[transition-state theory on r2SCAN+rVV10] amorphous Al2O3 with 7.2 OH per nm², tricarbonyl(cycloheptatriene)molybdenum adsorbed on a full inhibitor layer of ethanol (bound by EtOH + OH* → C2H5O* + H2O; 5.4 per nm²), 1.11 nm² cell, gas at 10 Pa (remark: not checked against measurements; one patch of a glass that a learned potential made; the slab has a lower form; with estimated vibrations): log10(θ) at adsorption-desorption equilibrium for the intact molecule, 250 °C, reactions ignored = -8.3
[transition-state theory on HSE06-D3(BJ)//r2SCAN+rVV10] amorphous SiO2 with 4.1 OH per nm², bis(cyclopentadienyl)cobalt adsorbed on a full inhibitor layer of bis(dimethylamino)dimethylsilane (bound by SiMe2(NMe2)2 + H* → SiC4H12N* + C2H7N; 2.1 per nm²), 1.45 nm² cell, gas at 10 Pa (remark: not checked against measurements; one patch of a glass that a learned potential made; the slab has a lower form; with estimated vibrations): log10(θ) at adsorption-desorption equilibrium for the intact molecule, 250 °C, reactions ignored = -5.7
[transition-state theory on optB88-vdW//r2SCAN+rVV10] clean W(110) surface, HfCl4 adsorbed on a full inhibitor layer of pentanenitrile (bound by BuCN → C5H8N* + ½ H2; 2.7 per nm²), less one molecule per cell,, 1.48 nm² supercell, gas pressure 10 Pa (remark: not checked against measurements; with estimated vibrations): log10(θ) at adsorption-desorption equilibrium for the intact molecule, 250 °C, reactions ignored = 0.0
[transition-state theory on optB88-vdW//r2SCAN+rVV10] amorphous Si3N4 slab with NH2 and NH densities of 4.3 and 4.3 nm⁻² bearing the N-MoF5* species left when MoF6 reacts with N-H* and gives off HF, H2 adsorbed, 1.16 nm² supercell, gas pressure 10 Pa (remark: not checked against measurements; one patch of a glass that a learned potential made; the precursor's own reaction is doubtful; the slab has a lower form): log10(θ) at adsorption-desorption equilibrium for the intact molecule, 250 °C, reactions ignored = -7.1
[transition-state theory on optB88-vdW//r2SCAN+rVV10] bare TiN(100), MoF6 adsorbed on a full inhibitor layer of butanal (bound by butanal → C4H7O* + ½ H2; 5.6 per nm²), 1.78 nm² cell, gas at 10 Pa (remark: not checked against measurements; it binds more strongly between the inhibitors; the adsorbed precursor is ionized, so this holds only at about one per cell; with estimated vibrations): log10(θ) at adsorption-desorption equilibrium for the intact molecule, 400 °C, reactions ignored = -2.0
[transition-state theory on optB88-vdW//r2SCAN+rVV10] clean Ru(0001) surface, MoCl5 adsorbed on a full inhibitor layer of 3-hexyne (bound by hexyne → C6H9* + ½ H2; 3.2 per nm²), 1.57 nm² supercell, gas pressure 10 Pa (remark: not checked against measurements; each molecule is taken to wait as the bound ion; the adsorbed precursor is ionized, so this holds only at about one per cell; with estimated vibrations): log10(θ) at adsorption-desorption equilibrium for the intact molecule, 400 °C, reactions ignored = -2.3
[transition-state theory on rev-vdW-DF2//r2SCAN+rVV10] clean Mo(110) surface, bis(cyclopentadienyl)dihydridomolybdenum adsorbed on a full inhibitor layer of aniline (bound by aniline → C6H6N* + ½ H2; 2.6 per nm²), 1.54 nm² supercell, gas pressure 10 Pa (remark: not checked against measurements; with estimated vibrations): log10(θ) at adsorption-desorption equilibrium for the intact molecule, 250 °C, reactions ignored = -7.4
[transition-state theory on optB88-vdW//r2SCAN+rVV10] clean Cu(111) surface, RuO4 adsorbed on a full inhibitor layer of pyrrole (bound by pyrrole → C4H4N* + ½ H2; 4.0 per nm²), less one molecule per cell,, 1.48 nm² supercell, gas pressure 10 Pa (remark: not checked against measurements; with estimated vibrations): log10(θ) at adsorption-desorption equilibrium for the intact molecule, 250 °C, reactions ignored = 0.0